## SnSi3 (Imm2, #44)
r2SCAN results
unit cell dimension a: 4.026 Å
length of lattice vector b: 13.29 Å
c-axis lattice parameter: 6.994 Å
theoretical density: 3.603 g/cm^3
avg. NN distance r_NN: 2.419 Å
average distance from Si to its 4 nearest neighbors: 2.445 Å